Task: estimate the r2SCAN result for AlN<sub>4</sub>Ti<sub>3</sub> [Pm-3m, cubic].
Answer: density 5.07 g/cm³, energy above competing phases 169 meV/atom, cohesive energy 6.30 eV/atom and states at Fermi level 0.37 per eV per atom

Q: What does r2SCAN give for Hg<sub>2</sub>Zn [Pnnm, orthorhombic]?
A: The density is 11.31 g/cm³, the cohesive energy is 0.71 eV/atom and the states at Fermi level is 0.265 per eV per atom.

Task: estimate the r2SCAN result for TaW2 [P-3m1].
Answer: density 18.45 g/cm³, energy above competing phases 34 meV/atom, cohesive energy 8.05 eV/atom and states at Fermi level 0.40 per eV per atom

Task: estimate the r2SCAN result for anticotunnite dilithium oxide.
Answer: density 2.19 g/cm³, energy above competing phases 89 meV/atom and cohesive energy 3.89 eV/atom
Experiment gives Li2O (CaF2 type, Fm-3m) a density of 2.013 g/cm³. Experiment gives Li2O (cubic, Fm-3m) a cohesive energy of 4.04 eV per atom (atomization enthalpy at 298 K, thermochemical cycle).

Task: estimate the r2SCAN+rVV10 result for GeHfS<sub>3</sub> [R3c, rhombohedral].
Answer: density 5.31 g/cm³, energy above competing phases 132 meV/atom and cohesive energy 5.07 eV/atom

Q: What does r2SCAN+rVV10 give for Ba<sub>3</sub>Bi<sub>7</sub>K<sub>4</sub>O<sub>21</sub> [P4/mmm, tetragonal]?
A: The density is 7.33 g/cm³, the energy above competing phases is -4 meV/atom, the cohesive energy is 4.20 eV/atom and the states at Fermi level is 0.07 per eV per atom.

Q: What does r2SCAN give for BaNi3P8 [Cmcm]?
A: The density is 4.34 g/cm³, the energy above competing phases is 95 meV/atom, the cohesive energy is 4.08 eV/atom and the states at Fermi level is 0.27 per eV per atom.

Task: estimate the r2SCAN result for dicesium telluride [P4<sub>2</sub>/mnm, tetragonal].
Answer: density 2.97 g/cm³, energy above competing phases 121 meV/atom and cohesive energy 2.33 eV/atom
Experimentally, Cs2Te (Pnma) has a density of 4.3 g/cm³ (pycnometric).